DFT results

Q: What does hybrid DFT (HSE06) give for Sb substituting for Zn (site 2 of 6) in MgZn6Se5Te2 in R3m (1 in 18)?
A: The computed widest gap near the Fermi level is 0.703 eV, the computed gap between filled and empty levels is 0.313 eV, the net spin moment of the cell is 1 μB and the largest spin moment on one atom is 0.363 μB.

Q: What does hybrid DFT (HSE06) give for Ag substituting for Mg (next to 4 Se) in MgCdSSe in P3m1 (substitution level 1/8)?
A: The computed widest gap near the Fermi level is 1.861 eV, the computed gap between filled and empty levels is 0.000 eV and the largest spin moment on one atom is 0.174 μB.